Computed values

According to DFT (r2SCAN), Mo (Im-3m) (under isotropic tensile stress) has a lowest phonon frequency (over a small supercell's wavevectors without the translations, negative if imaginary, at 4% mean linear strain) of 2.54 THz.
According to r²SCAN+rVV10, the reaction Si-CH3 + H2O → Si-OH + CH4 of one molecule with one Si-CH3 bond in organosilicate glass (SiCOH) with two methyl groups to three Si (modelled as Si27C18O45H54) (at one 1.83 Å bond picked as typical, with the attacked Si bonded to 3 O and 1 C, and the leaving C to 3 H and 1 Si at angles of 108°, 111° and 113° to the bond) (remark: not checked against measurements; the glass is a bond-switching model) has an energy of the molecule beside the bond before it reacts (relative to the free gas and the empty glass) of -0.49 eV.
At the PW6B95-D3(BJ)//ωB97X-D3(BJ) level, the gas-phase oxidative addition RhH(CO)3 + H2 → RhH3(CO)3 (remark: the same calculation in ωB97M-V missed its lab check on activation energies; a lower saddle may exist) shows a transition-state enthalpy at 298 K (relative to the separated reactants, singlet path, step 1 of 2) of 0.7 kJ/mol.
At the transition-state theory on rev-vdW-DF2//r²SCAN+rVV10 level, dicarbonyl(methylcyclopentadienyl)(nitrosyl)molybdenum adsorbed on bare Pt(111) (1.07 nm² cell, gas at 10 Pa) (remark: this method missed its lab check on desorption; its electronic state is in doubt) shows a log10 of the equilibrium fractional coverage by the intact molecule, ignoring reactions (250 °C) of 0.0.